crystal	case	theory	long-time d-shell moment in the paramagnet (maximum over sites) [μ_B]	largest unscreened (instantaneous) d-shell local moment [μ_B]	quasiparticle mass enhancement
Ta₂W	slab model of the (001) surface, thickness ≈ 10 Å, V substituted for the outermost Ta	PBEsol+DMFT	0.848	2.111	1.532